Calculated properties

Q: What does r²SCAN+SOC give for Sc incorporated on the Zr sublattice (Sc_{Zr}) in C49 zirconium disilicide (with 10% scandium)?
A: The D(E) averaged from about 0.4 eV below to about 0.4 eV above E_F is 0.212 states/eV per atom.

Task: estimate the SevenNet-l3i5 (machine-learned potential) result for a (1 1 0) slab of AuZnGe (F-43m, No. 216) (8.6 Å thick film).
Answer: E_surf 0.5 J m-2